With BEEF-vdW, we obtain for a (001)-oriented film of MnNi2 (~11 Å thick ({100} of the parent cubic lattice), outermost Mn replaced by Pd) a theoretical band gap of 0.00 eV.

With sX-LDA, we obtain for the Ca2MgAu(110) surface [P4/mmm] (7.6 Å thin film) a theoretical band gap of 0.00 eV.

With r2SCAN, we obtain for the LaPtGe2(001) surface [Cmcm] (4.4 Å thin film) a theoretical band gap of 0.00 eV.

With HSE06, we obtain for the BaSn5Te6(010) surface [C2/m] (6.8 Å thin film) a theoretical band gap of 0.00 eV.

With r2SCAN, we obtain for an ultrathin sheet of AA-stacked graphite (C) (4-layer slab) a theoretical band gap of 0.00 eV. As measured, C (graphene) has a band gap of 0.5 eV (monolayer, film, epitaxial layer periodically bonded to SiC substrate, grown at 1360 C; not free-standing graphene, angle-resolved photoemission).

Calculations on the La2ZnVO6(11-20) surface [R-3] (8.4 Å thin film) with HSE06 yield a theoretical band gap of 2.99 eV.

With HISS, we obtain for the Sr2Sn2Bi(110) surface [Cmmm] (8.7 Å thin film) a theoretical band gap of 0.00 eV.

Calculations on the Rb3AuSn4(100) surface [Pmmn] (17.7 Å thin film) with HSE06 yield a theoretical band gap of 0.55 eV.

With HSE06, we obtain for the Hf5RhSb2(100) surface [I4/mcm] (10.9 Å thin film) a theoretical band gap of 0.00 eV.

Calculations on the TiTa4W5(101) surface [P4/mmm] (9.4 Å thin film) with SG4 yield a theoretical band gap of 0.00 eV.

Calculations on VH4O2Cl2 [C2/m] with PBEsol+SOC (remark: not the ground state) yield a theoretical band gap of 0.84 eV.

With HSE06, we obtain for the Y2Fe3Si(10-10) surface [P63/mmc] (4.4 Å thin film) a theoretical band gap of 0.00 eV.

Calculations on a (100) film of CaNiPN (about 7 Å thick (on the ordered crystal's own axes), with Cd for the outermost Ca) with HSE06 yield a theoretical band gap of 0.00 eV.

With HISS, we obtain for the Rb3LuF6(010) surface [C2/m] (6.6 Å thin film) a theoretical band gap of 7.95 eV.

Calculations on a (10-10)-oriented film of Hf6AgSb2 (thickness ≈ 13 Å, indices referred to the ordered cell, Sc substituted for the outermost Hf) with r2SCAN yield a theoretical band gap of 0.00 eV.

With r2SCAN+rVV10, we obtain for Ru2Co2CuAl5 [P4/mmm] a theoretical band gap of 0.00 eV.

With HSEsol, we obtain for ScRu2CoGa4 [R-3m] a theoretical band gap of 0.00 eV.

Calculations on a (10-10) film of Sc3RhCu2 (about 8 Å thick ({211} on the underlying cubic axes), with Ni for the outermost Cu) with HSE06 yield a theoretical band gap of 0.00 eV.

With HSE06, we obtain for Zr4CN [I41md] a theoretical band gap of 0.00 eV.

With HISS+SOC, we obtain for the (101) surface of La2Hf2O5Se2 [I4/mmm] (8.0 Å film) a theoretical band gap of 3.15 eV.

Calculations on TaPtAl [F-43m] with HSE03 yield a theoretical band gap of 1.05 eV.

With PBEsol, we obtain for PdAuAgSn2 [P3m1] a theoretical band gap of 0.00 eV.

Calculations on the (100) surface of Ca6AuAg [I4/mmm] (7.8 Å film) with optB88-vdW yield a theoretical band gap of 0.00 eV.

With HISS, we obtain for the Na2ThAs2(10-11) surface [P-3m1] (10.3 Å thin film) a theoretical band gap of 0.64 eV.